Calculated properties

scandium zirconium nitride ScZrN (P$\bar{6}$m2, no. 187) | r2SCAN meta-GGA | enthalpy of formation -1.4 eV atom⁻¹
CdHgZnTe3 (Imm2) | Stillinger-Weber (force field) | polycrystalline shear modulus in the Voigt-Reuss-Hill approximation 17.77 GPa | Young's modulus (Voigt–Reuss–Hill average) 47.21 GPa | Poisson's ratio (Voigt–Reuss–Hill average) 0.328 | longitudinal wave velocity of the polycrystalline aggregate 3.244 km s⁻¹ | aggregate shear-wave velocity V$_{S}$ 1.641 km s⁻¹ | Debye temperature Θ$_{D}$ from the average sound velocity 172.7 K
lithium yttrium telluride LiYTe$_{2}$ (P4/mmm, no. 123) | vdW-DF-cx | Debye temperature Θ$_{D}$ from the average sound velocity 248.9 K
CaN2Cl2 (C2/m), +2.4% biaxial strain in the (001) plane | rVV10 (remark: without LO-TO splitting) | top zone-centre optical mode 2310 cm^-1